DFT results

Ti3InC (#63) / r²SCAN / E_f -0.61 eV/atom